First-principles data

crystal; system; functional; remark; result
the reaction CCCHCC* → CHCC* + C2* on Al/Ni-terminated NiAl(110); -; harmonic transition-state theory on RPBE//rev-vdW-DF2; -; "log10 of the forward rate constant in s⁻¹ (200 °C) -4.8; log10 of the forward rate constant in s⁻¹ (300 °C) -1.6; log10 of the forward rate constant in s⁻¹ (400 °C) 0.6; log10 of the backward rate constant in s⁻¹ (300 °C, per site at unit coverages) 2.8"
surface reaction AlHF2_ads → AlHF_ads + F_ads on RhAl(110), Al/Rh termination; -; harmonic transition-state theory on optB88-vdW//rev-vdW-DF2; the same calculation in rev-vdW-DF2 missed its lab check on barriers; "log10 of the forward rate constant in s⁻¹ (200 °C) 2.1; log10 of the forward rate constant in s⁻¹ (300 °C) 4.1; log10 of the forward rate constant in s⁻¹ (400 °C) 5.4; log10 of the reaction probability per collision from the gas (300 °C) 0.0"
step HI* + Cl* → HCl* + I* on the (111) facet of Rh; -; harmonic transition-state theory on rev-vdW-DF2; this method missed its lab check on barriers; "log10 of the forward rate constant in s⁻¹ (200 °C, per site at unit coverages) 12.2; log10 of the forward rate constant in s⁻¹ (300 °C, per site at unit coverages) 12.2; log10 of the forward rate constant in s⁻¹ (400 °C, per site at unit coverages) 12.2; log10 of the backward rate constant in s⁻¹ (300 °C, per site at unit coverages) 7.3"
CH2NH2* → CH2NH* + H* on Si-terminated TiSi(210) (b < c < a); -; harmonic transition-state theory on r2SCAN+rVV10//rev-vdW-DF2; the same calculation in rev-vdW-DF2 missed its lab check on barriers; "log10 of the forward rate constant in s⁻¹ (200 °C) 1.9; log10 of the forward rate constant in s⁻¹ (300 °C) 3.9; log10 of the forward rate constant in s⁻¹ (400 °C) 5.3; log10 of the backward rate constant in s⁻¹ (300 °C, per site at unit coverages) 3.5"
CHCHO(ads) → HCO(ads) + CH(ads) on Ir(211); -; harmonic transition-state theory on r2SCAN+rVV10//rev-vdW-DF2; the same calculation in rev-vdW-DF2 missed its lab check on barriers; "log10 of the forward rate constant in s⁻¹ (200 °C) 2.7; log10 of the forward rate constant in s⁻¹ (300 °C) 4.5; log10 of the forward rate constant in s⁻¹ (400 °C) 5.7; log10 of the backward rate constant in s⁻¹ (300 °C, per site at unit coverages) -1.1"
Al(CH3)2F* -> Al(CH3)2* + F* on γ-TiAl(110) with Al termination; -; harmonic transition-state theory on r2SCAN+rVV10//rev-vdW-DF2; "the same calculation in rev-vdW-DF2 missed its lab check on barriers; the slab's lower magnetic state isn't used"; "log10 of the forward rate constant in s⁻¹ (200 °C) 6.3; log10 of the forward rate constant in s⁻¹ (300 °C) 7.5; log10 of the forward rate constant in s⁻¹ (400 °C) 8.3; log10 of the backward rate constant in s⁻¹ (300 °C, per site at unit coverages) 12.5; log10 of the reaction probability per collision from the gas (300 °C) 0.0"
surface reaction CH2CNCH2_ads → CH2NCCH_ads + H_ads on NiSi(111), Ni/Si termination; -; harmonic transition-state theory on RPBE//rev-vdW-DF2; the surface itself rearranges; "log10 of the forward rate constant in s⁻¹ (200 °C) 3.7; log10 of the forward rate constant in s⁻¹ (300 °C) 5.4; log10 of the forward rate constant in s⁻¹ (400 °C) 6.6"
the reaction Co(iPr-dad)2* → Co(CH3CH(CH3)NCHCNCH(CH3)CH3)(iPr-dad)* + H* on Co/Si-terminated CoSi(100); iPr-dad: 1,4-diisopropyl-1,4-diazabutadiene; harmonic transition-state theory on rev-vdW-DF2; "this method missed its lab check on barriers; an adsorbed state has a lower form, perhaps behind a barrier"; "log10 of the forward rate constant in s⁻¹ (200 °C) 7.6; log10 of the forward rate constant in s⁻¹ (300 °C) 8.9; log10 of the forward rate constant in s⁻¹ (400 °C) 9.9"
elementary step CH3C* → CH3* + C* on TaSi2(10-12) with Si termination; -; harmonic transition-state theory on r2SCAN+rVV10//rev-vdW-DF2; "the same calculation in rev-vdW-DF2 missed its lab check on barriers; the surface itself rearranges"; "log10 of the forward rate constant in s⁻¹ (200 °C) -8.7; log10 of the forward rate constant in s⁻¹ (300 °C) -4.8; log10 of the forward rate constant in s⁻¹ (400 °C) -2.0; log10 of the backward rate constant in s⁻¹ (300 °C, per site at unit coverages) -0.9"
the reaction SiH2Cl* → SiH2* + Cl* on Ru(0001); -; harmonic transition-state theory on rev-vdW-DF2; this method missed its lab check on barriers; "log10 of the forward rate constant in s⁻¹ (200 °C) 9.2; log10 of the forward rate constant in s⁻¹ (300 °C) 9.8; log10 of the forward rate constant in s⁻¹ (400 °C) 10.2; log10 of the backward rate constant in s⁻¹ (300 °C, per site at unit coverages) 5.6"
Al(CH3)Br(ads) → AlBr(ads) + CH3(ads) on Mo(321); -; harmonic transition-state theory on r2SCAN+rVV10//rev-vdW-DF2; "the same calculation in rev-vdW-DF2 missed its lab check on barriers; further bonds break past the saddle"; "log10 of the forward rate constant in s⁻¹ (200 °C) 11.8; log10 of the forward rate constant in s⁻¹ (300 °C) 11.9; log10 of the forward rate constant in s⁻¹ (400 °C) 12.1; log10 of the backward rate constant in s⁻¹ (300 °C, per site at unit coverages) 3.6"
CH3C(CH)NC(CH3)(O)NC(CH2)CH2(ads) → CH3C(CH)NC(CH3)O(ads) + CH2C(CH2)N(ads) on Cu(111); -; harmonic transition-state theory on RPBE//rev-vdW-DF2; -; "log10 of the forward rate constant in s⁻¹ (200 °C) 11.1; log10 of the forward rate constant in s⁻¹ (300 °C) 11.5; log10 of the forward rate constant in s⁻¹ (400 °C) 11.8; log10 of the backward rate constant in s⁻¹ (300 °C, per site at unit coverages) 3.0"
the reaction W(CH3)2* + H* → W(CH3)* + CH4* on W(110); -; harmonic transition-state theory on optB88-vdW//rev-vdW-DF2; the same calculation in rev-vdW-DF2 missed its lab check on barriers; "log10 of the forward rate constant in s⁻¹ (200 °C, per site at unit coverages) -5.2; log10 of the forward rate constant in s⁻¹ (300 °C, per site at unit coverages) -1.5; log10 of the forward rate constant in s⁻¹ (400 °C, per site at unit coverages) 1.0; log10 of the backward rate constant in s⁻¹ (300 °C, per site at unit coverages) 3.0"
CH3CHCH* -> CH3CCH* + H* on IrSi(011) with Si termination, in the b < a < c setting; -; harmonic transition-state theory on r2SCAN+rVV10//rev-vdW-DF2; the same calculation in rev-vdW-DF2 missed its lab check on barriers; "log10 of the forward rate constant in s⁻¹ (200 °C) 5.0; log10 of the forward rate constant in s⁻¹ (300 °C) 6.5; log10 of the forward rate constant in s⁻¹ (400 °C) 7.5; log10 of the backward rate constant in s⁻¹ (300 °C, per site at unit coverages) 4.6"
SiI4(ads) → SiI3(ads) + I(ads) on Si-terminated C54-phase TiSi2(111); -; harmonic transition-state theory on optB88-vdW//rev-vdW-DF2; "the same calculation in rev-vdW-DF2 missed its lab check on barriers; the saddle is mainly another motion than the bond's breaking"; "log10 of the forward rate constant in s⁻¹ (200 °C) 11.8; log10 of the forward rate constant in s⁻¹ (300 °C) 12.0; log10 of the forward rate constant in s⁻¹ (400 °C) 12.1; log10 of the backward rate constant in s⁻¹ (300 °C, per site at unit coverages) 0.8; log10 of the reaction probability per collision from the gas (300 °C) 0.0"
dissociation of adsorbed SiFCH3 into adsorbed CH3 and SiF on the Si-terminated NbSi2(10-12) surface; -; harmonic transition-state theory on r2SCAN+rVV10//rev-vdW-DF2; the same calculation in rev-vdW-DF2 missed its lab check on barriers; "log10 of the forward rate constant in s⁻¹ (200 °C) 2.3; log10 of the forward rate constant in s⁻¹ (300 °C) 4.0; log10 of the forward rate constant in s⁻¹ (400 °C) 5.1; log10 of the backward rate constant in s⁻¹ (300 °C, per site at unit coverages) -0.4"